Simulation summary

a-SiC:H with 42 at.% H (modeled as Si40C44H60), reaction Si-C + HCl → Si-Cl + H-C of one molecule with one Si-C bond, at one 1.88 Å bond picked as typical, with the attacked Si bonded to 4 C, and the leaving C to 2 H and 2 Si at angles of 107°, 108° and 111° to the bond by transition-state theory on r2SCAN+rVV10 (remark: not checked against measurements; the glass is a bond-switching model; may be several orders of magnitude too high; no tunnelling or back reaction) => common logarithm of the rate constant in s⁻¹ at T = 25 °C, given a molecule neighboring the bond -29.2, base-10 logarithm of the per-bond reaction rate in s⁻¹ under equilibrium with the gas phase (p = 1 bar, T = 25 °C) -31.3
amorphous La2Si2O7, reaction La-O + CH3OH → La-OCH3 + H-O of one molecule with one La-O bond, at one 2.16 Å bond picked for a low transition state and for a low product, with the attacked La bonded to 6 O, and the leaving O to 3 La at angles of 127° and 138° to the bond by transition-state theory on r2SCAN+rVV10 (remark: not checked against measurements; a learned potential made the glass; other bonds change too; the search is unsure in glasses with a metal; the attacked bond doesn't fully break; the starting state may be no true minimum; no tunnelling or back reaction) => common logarithm of the rate constant in s⁻¹ at T = 400 °C, given a molecule neighboring the bond 7.2, common logarithm of the rate constant in s⁻¹ at T = 900 °C, given a molecule neighboring the bond 9.3
glassy Al3O3N, reaction Al-N + H2 → Al-H + H-N of one molecule with one Al-N bond, at one 1.89 Å bond picked as typical, with the attacked Al bonded to 1 O and 3 N, and the leaving N to 4 Al at angles of 82°, 88° and 114° to the bond by transition-state theory on r2SCAN+rVV10 (remark: not checked against measurements; a learned potential made the glass; other bonds change too; may be several orders of magnitude too high; the search is unsure in glasses with a metal; rough, as the saddle's unstable mode wasn't resolved; the attacked bond doesn't fully break; no tunnelling or back reaction) => common logarithm of the rate constant in s⁻¹ at T = 25 °C, given a molecule neighboring the bond 1.0, base-10 logarithm of the per-bond reaction rate in s⁻¹ under equilibrium with the gas phase (p = 1 bar, T = 25 °C) -43.8
H diffusion into the Pd(111) surface, the most weakly bound atom of an adsorbed layer of 10.1 H atoms/nm² (6 per cell), with the others left on the surface, from its most stable site up to 2.15 Å deep to that 2.15 to 4.3 Å deep, no tunneling by rev-vdW-DF2 + harmonic transition-state theory (remark: not checked against measurements) => common logarithm of the first-order rate constant (s⁻¹) at 200 °C 9.5, common logarithm of the first-order rate constant (s⁻¹) at 300 °C 10.1, common logarithm of the first-order rate constant (s⁻¹) at 400 °C 10.4
inward diffusion of O at the Ru(10-10) surface, the most weakly bound atom of an adsorbed layer of 14.4 O atoms/nm² (10 per cell), with the others left on the surface, from its most stable site on the surface to that up to 2.15 Å deep by rev-vdW-DF2 + harmonic transition-state theory (remark: not checked against measurements; metastable, as a structure with a displaced host atom lies lower) => common logarithm of the first-order rate constant (s⁻¹) at 200 °C 3.8, common logarithm of the first-order rate constant (s⁻¹) at 300 °C 5.4, common logarithm of the first-order rate constant (s⁻¹) at 400 °C 6.6
amorphous GeSe2, reaction Se-Se + H2 → Se-H + H-Se of one molecule with one Se-Se bond, at one 2.41 Å bond picked for a low transition state, with the attacked Se bonded to 1 Ge and 1 Se, and the leaving Se to 1 Se and 1 Ge at an angle of 96° to the bond by transition-state theory on r2SCAN+rVV10 (remark: not checked against measurements; a learned potential made the glass; may be several orders of magnitude too high; no tunnelling or back reaction) => common logarithm of the rate constant in s⁻¹ at T = 25 °C, given a molecule neighboring the bond -9.1, base-10 logarithm of the per-bond reaction rate in s⁻¹ under equilibrium with the gas phase (p = 1 bar, T = 25 °C) -16.6
amorphous hydrogenated silicon-rich nitride (SiN:H) with 13 atomic percent hydrogen (simulation cell Si52N56H16), reaction Si-H + NH3 → Si-NH2 + H2 of one molecule with one Si-H bond, at one 1.48 Å bond picked as typical, with the attacked Si bonded to H at 1.48, N at 1.75, N at 1.76 and Si at 2.25 Å, and the leaving H to 1 Si by transition-state theory on r2SCAN+rVV10 (remark: not checked against measurements; the glass is a bond-switching model; may be several orders of magnitude too high; no tunnelling or back reaction) => common logarithm of the rate constant in s⁻¹ at T = 25 °C, given a molecule neighboring the bond -14.9, base-10 logarithm of the per-bond reaction rate in s⁻¹ under equilibrium with the gas phase (p = 1 bar, T = 25 °C) -17.0
inward diffusion of O at the W(110) surface, the most weakly bound atom of an adsorbed layer of 10.5 O atoms/nm² (6 per cell), with the others left on the surface, from its most stable site on the surface to that up to 2.15 Å deep by BEEF-vdW + harmonic transition-state theory on rescaled rev-vdW-DF2 geometries and vibrations (remark: not checked against measurements; rough, as the saddle is mainly a motion of other atoms; the saddle leads to a state with another adatom moved) => common logarithm of the first-order rate constant (s⁻¹) at 200 °C -27.9, common logarithm of the first-order rate constant (s⁻¹) at 300 °C -20.8, common logarithm of the first-order rate constant (s⁻¹) at 400 °C -15.7
inward H diffusion at the FM Ni(100) surface, 1.8 H atoms/nm², from its most stable site up to 2.15 Å deep to that 2.15 to 4.3 Å deep, no tunneling by BEEF-vdW + harmonic transition-state theory on rescaled rev-vdW-DF2 geometries and vibrations (remark: the same calculation in rev-vdW-DF2 missed its lab check) => common logarithm of the first-order rate constant (s⁻¹) at 200 °C 8.8, common logarithm of the first-order rate constant (s⁻¹) at 300 °C 9.6, common logarithm of the first-order rate constant (s⁻¹) at 400 °C 10.1
outward migration of hydrogen at the aluminum-terminated θ-CuAl2(001) surface, 1.4 H atoms/nm², from its most stable site up to 2.15 Å deep to that on the surface, no tunneling by BEEF-vdW + harmonic transition-state theory on rescaled rev-vdW-DF2 geometries and vibrations (remark: not checked against measurements) => common logarithm of the first-order rate constant (s⁻¹) at 200 °C 9.6, common logarithm of the first-order rate constant (s⁻¹) at 300 °C 10.3, common logarithm of the first-order rate constant (s⁻¹) at 400 °C 10.7
inward diffusive transport of F at the mixed Ni–Si termination of NiSi(111), axes b < a < c, 1.3 F atoms/nm², from its most stable site on the surface to that up to 2.15 Å deep by rev-vdW-DF2 + harmonic transition-state theory (remark: not checked against measurements; a whole plane shifted sideways, so it may depend on the slab's size; the saddle leads to a state with a displaced host atom) => common logarithm of the first-order rate constant (s⁻¹) at 200 °C -25.9, common logarithm of the first-order rate constant (s⁻¹) at 300 °C -19.1, common logarithm of the first-order rate constant (s⁻¹) at 400 °C -14.2
outward diffusion of O at the Si/Ti-terminated TiSi(210) surface, axes b < c < a, the most weakly bound atom of an adsorbed layer of 5.1 O atoms/nm² (5 per cell), with the others left on the surface, from its most stable site up to 2.15 Å deep to that on the surface by BEEF-vdW + harmonic transition-state theory on rescaled rev-vdW-DF2 geometries and vibrations (remark: not checked against measurements; the saddle leads to a state with a displaced host atom) => common logarithm of the first-order rate constant (s⁻¹) at 200 °C 7.8, common logarithm of the first-order rate constant (s⁻¹) at 300 °C 8.7, common logarithm of the first-order rate constant (s⁻¹) at 400 °C 9.3
inward diffusion of Cl at the Si/Ti-terminated Ti5Si3(0001) surface, 2.1 Cl atoms/nm², from its most stable site up to 2.15 Å deep to that 2.15 to 4.3 Å deep by r2SCAN+rVV10 + harmonic transition-state theory on rescaled rev-vdW-DF2 geometries and vibrations (remark: not checked against measurements; the slab may have a lower magnetic state; run without spin, though it may be magnetic) => common logarithm of the first-order rate constant (s⁻¹) at 200 °C -21.4, common logarithm of the first-order rate constant (s⁻¹) at 300 °C -15.5, common logarithm of the first-order rate constant (s⁻¹) at 400 °C -11.3
inward diffusion of F at the Si-terminated tetragonal MoSi2(112) surface, the most weakly bound atom of an adsorbed layer of 9.7 F atoms/nm² (8 per cell), with the others left on the surface, from its most stable site on the surface to that up to 2.15 Å deep by RPBE + harmonic transition-state theory on rescaled rev-vdW-DF2 geometries and vibrations (remark: not checked against measurements; a whole plane shifted sideways, so it may depend on the slab's size; a lower route may have been missed; rough, as the saddle is mainly a motion of other atoms) => common logarithm of the first-order rate constant (s⁻¹) at 200 °C -52.3, common logarithm of the first-order rate constant (s⁻¹) at 300 °C -41.0, common logarithm of the first-order rate constant (s⁻¹) at 400 °C -33.0
S diffusion into the Ta(110) surface, 1.6 S atoms/nm², from its most stable site up to 2.15 Å deep to that 2.15 to 4.3 Å deep by RPBE + harmonic transition-state theory on rescaled rev-vdW-DF2 geometries and vibrations (remark: not checked against measurements; a host atom moved far off its site; the saddle leads to a state with a displaced host atom) => common logarithm of the first-order rate constant (s⁻¹) at 200 °C -6.9, common logarithm of the first-order rate constant (s⁻¹) at 300 °C -3.5, common logarithm of the first-order rate constant (s⁻¹) at 400 °C -1.1
amorphous LaAlO3, reaction Al-O + H2S → Al-SH + H-O of one molecule with one Al-O bond, at one 1.73 Å bond picked for a low transition state, with the attacked Al bonded to 4 O, and the leaving O to 2 Al and 1 La at angles of 114° and 138° to the bond by transition-state theory on r2SCAN+rVV10 (remark: not checked against measurements; a learned potential made the glass; other bonds change too; may be several orders of magnitude too high; the search is unsure in glasses with a metal; the attacked bond doesn't fully break; no tunnelling or back reaction) => common logarithm of the rate constant in s⁻¹ at T = 25 °C, given a molecule neighboring the bond 12.1
inward diffusive transport of F at the mixed Al–Co termination of CoAl(110), the most weakly bound atom of an adsorbed layer of 4.4 F atoms/nm² (3 per cell), with the others left on the surface, from its most stable site on the surface to that up to 2.15 Å deep by r2SCAN+rVV10 + harmonic transition-state theory on rescaled rev-vdW-DF2 geometries and vibrations (remark: not checked against measurements; the slab may have a lower magnetic state) => common logarithm of the first-order rate constant (s⁻¹) at 200 °C -40.0, common logarithm of the first-order rate constant (s⁻¹) at 300 °C -30.8, common logarithm of the first-order rate constant (s⁻¹) at 400 °C -24.4
amorphous InGaZnO4, reaction Zn-O + NH3 → Zn-NH2 + H-O of one molecule with one Zn-O bond, at one 1.97 Å bond picked as typical, with the attacked Zn bonded to 5 O, and the leaving O to 1 Ga, 1 Zn and 1 In at angles of 99° and 126° to the bond by transition-state theory on r2SCAN+rVV10 (remark: not checked against measurements; a learned potential made the glass; other bonds change too; may be several orders of magnitude too high; the search is unsure in glasses with a metal; includes the molecule's move from another atom, where it may react more easily; the attacked bond doesn't fully break; no tunnelling or back reaction) => common logarithm of the rate constant in s⁻¹ at T = 25 °C, given a molecule neighboring the bond -6.8